Crystal	System	Method	Remark	Result
a-InGaZnO (In:Ga:Zn = 4:1:1)	In atom (neighbours O at 2.13, 2.14, 2.14, 2.23 and 2.27 Å; nearest metal Ga at 3.02 Å; 2.33 Å from the defect) at an O vacancy (charge +2; the missing O was bonded to 2 In and 1 Ga; nearest metals In at 2.3 Å, Ga at 2.6 Å, In at 2.8 Å, Zn at 3.0 Å and In at 3.8 Å)	r2SCAN	not checked against measurements; a learned potential made the glass; without the cell's charged background, about 0.2 eV higher per unit of positive charge; with the core hole its sign may differ	initial-state In 1s binding-energy shift (relative to its element's mean in the defect-free film) 0.95 eV; initial-state In 1s binding-energy shift (relative to the same atom without the defect) 0.79 eV
amorphous In-Zn oxide (In:Zn = 5:1)	In atom (bonded to 4 O and 1 H; to 5 O without the defect; 2.10 Å from the defect) at an O vacancy holding one H (charge +1; as H on metal; the missing O was bonded to 4 In; nearest metals In at 2.1 Å, In at 2.2 Å, In at 2.2 Å, In at 2.4 Å and In at 3.8 Å)	r2SCAN	not checked against measurements; a learned potential made the glass; includes a lasting rearrangement of the glass; without the cell's charged background, about 0.2 eV higher per unit of positive charge; with the core hole its sign may differ	initial-state In 1s binding-energy shift (relative to its element's mean in the defect-free film) 0.14 eV; initial-state In 1s binding-energy shift (relative to the same atom without the defect) 0.37 eV
a-InGaZnO (In:Ga:Zn = 1:4:1)	In atom (neighbours O at 2.05, 2.07, 2.12, 2.33 and 2.44 Å; nearest metal Zn at 3.07 Å), pristine, quenched model 7	r2SCAN	not checked against measurements; a learned potential made the glass	initial-state In 1s binding-energy shift (relative to its element's mean in the defect-free film) 0.67 eV
indium zinc oxide (amorphous, 2 In per 1 Zn)	In atom (bonded to 6 O; to 5 O without the defect; 3.44 Å from the defect) at an O vacancy holding two H (charge 0; as two H on metals; the missing O was bonded to 1 In and 2 Zn; nearest metals Zn at 2.0 Å, In at 2.1 Å, Zn at 2.3 Å, In at 3.4 Å and In at 3.4 Å)	r2SCAN	not checked against measurements; a learned potential made the glass; with the core hole its sign may differ	initial-state In 1s binding-energy shift (relative to its element's mean in the defect-free film) 0.36 eV; initial-state In 1s binding-energy shift (relative to the same atom without the defect) -0.06 eV
indium gallium oxide (amorphous, 3 In per 1 Ga)	In atom (bonded to 6 O; 3.17 Å from the defect) at interstitial H (charge +1; as a hydroxyl; nearest metals Ga at 2.4 Å, In at 2.6 Å, In at 2.7 Å, In at 2.9 Å and In at 3.1 Å)	r2SCAN	not checked against measurements; a learned potential made the glass; without the cell's charged background, about 0.2 eV higher per unit of positive charge; with the core hole its sign may differ	initial-state In 1s binding-energy shift (relative to its element's mean in the defect-free film) -0.22 eV; initial-state In 1s binding-energy shift (relative to the same atom without the defect) 0.13 eV
a-InGaZnO (In:Ga:Zn = 3:1:1)	In atom (neighbours O at 2.00, 2.03, 2.04 and 2.16 Å; nearest metal Ga at 3.07 Å; 2.23 Å from the defect) at an O vacancy (charge +2; the missing O was bonded to 4 In; nearest metals In at 2.2 Å, In at 2.5 Å, In at 2.6 Å, In at 2.7 Å and In at 3.1 Å)	r2SCAN	not checked against measurements; a learned potential made the glass; without the cell's charged background, about 0.2 eV higher per unit of positive charge; with the core hole its sign may differ	initial-state In 1s binding-energy shift (relative to its element's mean in the defect-free film) 0.69 eV; initial-state In 1s binding-energy shift (relative to the same atom without the defect) 0.80 eV
indium gallium oxide (amorphous, 1 In per 2 Ga)	In atom (bonded to 7 O; 3.36 Å from the defect) at an O vacancy holding two H (charge +2; as one H on metal and a hydroxyl; the missing O was bonded to 1 In and 2 Ga; nearest metals Ga at 1.9 Å, In at 2.2 Å, Ga at 2.5 Å, Ga at 2.8 Å and Ga at 3.6 Å)	r2SCAN	not checked against measurements; a learned potential made the glass; without the cell's charged background, about 0.2 eV higher per unit of positive charge; with the core hole its sign may differ	initial-state In 1s binding-energy shift (relative to its element's mean in the defect-free film) 0.45 eV; initial-state In 1s binding-energy shift (relative to the same atom without the defect) 0.47 eV
indium zinc oxide (amorphous, 1 In per 3 Zn)	In atom (with a share of the trapped electrons; neighbours O at 2.14, 2.16, 2.17 and 2.22 Å; nearest metal In at 2.93 Å; 1.98 Å from the defect) at an O vacancy (charge 0; the missing O was bonded to 2 In and 1 Zn; nearest metals In at 2.0 Å, In at 2.1 Å, Zn at 2.6 Å, Zn at 2.8 Å and Zn at 3.4 Å)	r2SCAN	not checked against measurements; a learned potential made the glass; it may ionize in a larger cell; with the core hole its sign may differ	initial-state In 1s binding-energy shift (relative to its element's mean in the defect-free film) 0.28 eV; initial-state In 1s binding-energy shift (relative to the same atom without the defect) 0.39 eV
indium zinc oxide (amorphous, 1 In per 5 Zn)	In atom (bonded to 4 O; 3.48 Å from the defect) at an O vacancy (charge 0; the missing O was bonded to 2 In and 2 Zn; nearest metals In at 1.5 Å, Zn at 2.0 Å, In at 2.5 Å, Zn at 2.5 Å and Zn at 3.3 Å)	r2SCAN	not checked against measurements; a learned potential made the glass; includes a lasting rearrangement of the glass; with the core hole its sign may differ	initial-state In 1s binding-energy shift (relative to its element's mean in the defect-free film) 0.22 eV; initial-state In 1s binding-energy shift (relative to the same atom without the defect) -0.03 eV
a-InGaZnO (In:Ga:Zn = 2:3:1)	In atom (bonded to 5 O; to 6 O without the defect; 2.44 Å from the defect) at an O vacancy (charge 0; the missing O was bonded to 1 In, 1 Ga and 2 Zn; nearest metals Ga at 1.3 Å, Zn at 1.8 Å, Zn at 1.9 Å, In at 2.4 Å and In at 3.3 Å)	r2SCAN	not checked against measurements; a learned potential made the glass; with the core hole its sign may differ	initial-state In 1s binding-energy shift (relative to its element's mean in the defect-free film) 0.36 eV; initial-state In 1s binding-energy shift (relative to the same atom without the defect) -0.11 eV
a-InGaZnO (In:Ga:Zn = 1:3:6)	In atom (bonded to 6 O; 3.45 Å from the defect) at an O vacancy (charge +2; the missing O was bonded to 1 Ga and 3 Zn; nearest metals Zn at 2.0 Å, Zn at 2.0 Å, Ga at 2.2 Å, Zn at 2.8 Å and Ga at 3.0 Å)	r2SCAN	not checked against measurements; a learned potential made the glass; includes a lasting rearrangement of the glass; without the cell's charged background, about 0.2 eV higher per unit of positive charge; with the core hole its sign may differ	initial-state In 1s binding-energy shift (relative to its element's mean in the defect-free film) -0.11 eV; initial-state In 1s binding-energy shift (relative to the same atom without the defect) -0.12 eV
a-InGaZnO (In:Ga:Zn = 3:1:2)	In atom (bonded to 5 O and 1 H; to 5 O without the defect; 1.96 Å from the defect) at an O vacancy holding one H (charge -1; as H on metal; the missing O was bonded to 1 In and 2 Zn; nearest metals Zn at 1.8 Å, In at 1.9 Å, Zn at 1.9 Å, In at 3.1 Å and Ga at 3.5 Å)	r2SCAN	not checked against measurements; a learned potential made the glass; it may ionize in a larger cell; metals trap two of the electrons, and in HSE06 such forms are almost never as stable as charge +1; without the cell's charged background, about 0.2 eV higher per unit of positive charge; with the core hole its sign may differ	initial-state In 1s binding-energy shift (relative to its element's mean in the defect-free film) 0.24 eV; initial-state In 1s binding-energy shift (relative to the same atom without the defect) -0.17 eV